First-principles data

Formula & Symmetry & Method & Energy of formation [eV per atom] & measured \\
\hline
Sb8S3 & R-3m & optB86b-vdW & -0.10 & - \\
GeSeS & P21/c & r2SCAN+D4 & -0.35 & - \\
Sc₂WC₂ & C2/c, monoclinic & r²SCAN & -0.57 & - \\
Hf₃Co₂Si₃ & Cmcm, orthorhombic & r²SCAN & -0.82 & - \\
NiGeTeO6 & P312 & r2SCAN+U & -1.43 & - \\
Cd₂ZnSe₂S & Imm2, orthorhombic & r2SCAN+rVV10 & -0.77 & - \\
Pd2Zn & Pnma & r²SCAN & -0.48 & - \\
PdCu₅Al₂ & P4̄m2, tetragonal & r²SCAN & -0.30 & - \\
PbLa₂O₂ & I4/mmm, tetragonal & r2SCAN+rVV10 & -2.78 & - \\
Mg₂CdSe₃ & Cc, monoclinic & HSE06 & -1.19 & - \\
Ag₂MgSiSe₄ & I4̄2m, tetragonal & r²SCAN & -0.60 & - \\
Ni₆GeSb & P6̄m2, hexagonal & r²SCAN & -0.13 & - \\
HfTeO5 & C2/c & r2SCAN+rVV10 & -2.25 & - \\
LaRh₂Si₂ & I4/mmm, tetragonal & r²SCAN & -1.13 & - \\
Ca₃Al₂O₆ & I4/mmm, tetragonal & HSE06 & -3.06 & Ca3Al2O6 (Pa-3): formation enthalpy = -3.3805 eV/atom (298.15 K) \\
Cu2ZnSnSe2S2 & Fmm2 & r²SCAN & -0.52 & - \\
Fe₅Co₃ & Im3̄m, cubic & r²SCAN & -0.18 & - \\
NiSi₃P₄ & I4̄2m, tetragonal & r2SCAN+rVV10 & -0.30 & - \\
wulfenite (PbMoO₄) & - & r2SCAN+rVV10 & -2.00 & formation enthalpy = -1051.9 kJ/mol (wulfenite, 298.15 K) \\
PrMg₄Ga₂ & Cmmm, orthorhombic & r²SCAN & -0.35 & - \\
LiPdAl₂ & Fm3̄m, cubic & r²SCAN & -0.64 & - \\
Sr₃CuZn₂ & Pnma, orthorhombic & r²SCAN & -0.14 & - \\
MoRu₃ & P6̄m2, hexagonal & r²SCAN & 0.06 & - \\
BaCd(CO₃)₂ & R3̄, rhombohedral & r2SCANh & -1.96 & - \\
Ti₃Co₂₀B₆ & Fm3̄m, cubic & r²SCAN & -0.27 & - \\
Be₂PbSiAs₄ & I4̄, tetragonal & r²SCAN & -0.18 & - \\
Mg2CrNb2O8 & C2/c & r²SCAN & -2.79 & - \\
Mo₂BC & Cmcm, orthorhombic & r²SCAN & -0.27 & - \\
ScZrPt₆ & P4/mmm, tetragonal & r²SCAN & -1.13 & - \\
ZnAlSbTe & Pmm2, orthorhombic & HSE06 & -0.40 & - \\
Cs₃TaO₄ & Pnma, orthorhombic & HSE06 & -2.26 & - \\
Li5YS4 & C2/m & r2SCAN+rVV10 & -1.75 & - \\